DFT results

formula, system, method, Wiberg bond index (WBI) for Co–N(ligand ring), smallest Wiberg bond order among the Co–OH2 bonds, largest Co–O(water) Wiberg bond index
[Co(C3H4N2)2(H2O)4]³⁺(aq), "octahedral, singlet, ligand bound by 2 ring N, protonated at ring N ×2; ligand, in any protonation state: imidazole", ωB97M-V/SMD//B3LYP-D4 with no outer waters, 0.50, 0.28, 0.34